- tetragonal MnBe3 (P-4m2, #115): r2SCAN largest site-resolved magnetic moment 3.16 μ_B, magnetic polarization J 0.00 T, absolute DOS spin polarization at EF 0.00 %, E(lowest non-FM order) − E(FM) -91 meV per magnetic atom